Calculated properties

Task: estimate the r2SCAN+rVV10 result for monoclinic Ca2BrCl3 [C2/m].
Answer: mean Bader basin volume (Ca) 13.4 Å³, mean Bader basin volume (Br) 39.3 Å³ and mean Bader basin volume (Cl) 33.8 Å³

Q: What does r²SCAN give for NiPt12Zn3 [P4/mmm]?
A: The nearest neighbours (Ni–Pt) is 2.72 Å, the nearest neighbours (Pt–Pt) is 2.72 Å and the nearest neighbours (Pt–Zn) is 2.74 Å.

Q: What does r²SCAN give for trigonal Zr10Ge6C [P-31m]?
A: The plasma frequency is 2.36 eV, the rms Fermi velocity is 3.08 ×10⁵ m/s, the resistivity times mean free path is 30.1 ×10⁻¹⁶ Ω m², the lowest plasma frequency is 1.80 eV, the highest plasma frequency is 3.19 eV and the resistivity times mean free path along best axis is 19.5 ×10⁻¹⁶ Ω m².

Task: estimate the r²SCAN result for tetragonal Al4InTi5 [P4/mmm].
Answer: resistivity times mean free path along worst axis 37.7 ×10⁻¹⁶ Ω m²

Q: What does r²SCAN give for orthorhombic Au3PdBa3 [Imm2]?
A: The mean Bader charge (Ba) is 1.26 e, the mean Bader charge (Pd) is -0.75 e and the mean Bader charge (Au) is -1.01 e.

Task: estimate the r²SCAN result for trigonal IrRhInO6 [P-31c].
Answer: energy of formation -1.07 eV per atom

Task: estimate the r²SCAN result for trigonal SnGaY [P3m1].
Answer: mean Bader basin volume (Y) 17.6 Å³, mean Bader basin volume (Ga) 23.6 Å³ and mean Bader basin volume (Sn) 31.9 Å³

Q: What does r²SCAN give for HfAgGa2 [P4/mmm]?
A: The calculated band gap is 0.00 eV.

Q: What does r²SCAN give for Sr2LaY [P4mm]?
A: The interband ε2 (0.5 eV) is 51, the interband ε2 (0.75 eV) is 42, the interband ε2 (1 eV) is 34, the interband ε2 (1.25 eV) is 27, the interband ε2 (1.5 eV) is 20 and the interband ε2 (2 eV) is 14.

Task: estimate the r²SCAN result for hexagonal Zr5Si3B [P63/mcm].
Answer: states at the Fermi level 0.61 per eV per atom

Q: What does r²SCAN give for Mg14GaSi [Amm2]?
A: The permittivity at 633 nm (ε1) is -32 and the permittivity at 633 nm (ε2) is 16.

Task: estimate the r2SCAN+rVV10 result for monoclinic Bi2Sr6PS [P21/c].
Answer: nearest neighbours (Sr–P) 2.92 Å, nearest neighbours (Sr–S) 2.94 Å and nearest neighbours (Sr–Bi) 3.37 Å

Q: What does r²SCAN give for SrCa2Ga [Cmcm]?
A: The resistivity times mean free path along worst axis is 80.7 ×10⁻¹⁶ Ω m² and the spin polarisation of current is 31 %.

Q: What does r2SCAN with spin–orbit coupling give for B3AsO6 [C2/c]?
A: The valence spin splitting is 0.00 meV, the valence spin splitting coefficient α is 0.00 eV Å, the conduction spin splitting is 0.00 meV and the conduction spin splitting coefficient α is 0.00 eV Å.

Task: estimate the HSE06 result for monoclinic K2AgC2O6 [C2/m].
Answer: sizes of the largest moments within atomic spheres (Ag) 0.44 μB

Task: estimate the r²SCAN result for orthorhombic BaH4P2O8.
Answer: energy of formation -2.09 eV per atom
Experimentally, BaH4P2O8 (phase not stated) has a formation enthalpy of -749.6 kcal/mol (298 K).

Q: What does r²SCAN give for Ba3B10O17Br2 [C2/c]?
A: The energy of formation is -2.76 eV per atom.

Q: What does r2SCAN+rVV10 give for monoclinic C5H4NBr3 [C2/m]?
A: The energy of formation is -0.04 eV per atom.

Task: estimate the r²SCAN result for orthorhombic AuRh6Hf5 [Immm].
Answer: unscreened plasma energy of free electrons 3.77 eV, least unscreened plasma energy over polarisations 2.90 eV, lowest plasmon 11.66 eV, sunlight absorbed by an opaque piece 48 %, daylight through a 10 nm film 32 % and width of hyperbolic range 0.00 eV

Task: estimate the r2SCAN+rVV10 result for rhombohedral Y2TeSe [R3m].
Answer: band centre from the Fermi level (filled shells, Se 4p) -5.42 eV

Q: What does r²SCAN give for tetragonal Ga3Ir2Co [P4/mmm]?
A: The states at the Fermi level per eV per atom of its element (Co 3d) is 0.39, the states at the Fermi level per eV per atom of its element (Ir 5d) is 0.23, the states at the Fermi level per eV per atom of its element (Ga 4s) is 0.041 and the states at the Fermi level per eV per atom of its element (Ga 4p) is 0.10.

Q: What does r2SCAN+rVV10 give for monoclinic SrKPTe4 [P21/m]?
A: The energy above hull is 96 meV/atom, the cohesive energy is 3.14 eV/atom, the density is 4.38 g/cm³ and the formation energy with spin-orbit coupling is -0.795 eV/atom.

Task: estimate the r2SCAN+U result for orthorhombic Cu2BiF8 [I222].
Answer: plasma frequency 0.68 eV, rms Fermi velocity 1.41 ×10⁵ m/s, resistivity times mean free path 190 ×10⁻¹⁶ Ω m², lowest plasma frequency 0.62 eV, highest plasma frequency 0.77 eV and resistivity times mean free path along best axis 132 ×10⁻¹⁶ Ω m²

Task: estimate the r²SCAN result for trigonal Al12Cu7Ca2 [P-3].
Answer: volume 16.2 Å³ per atom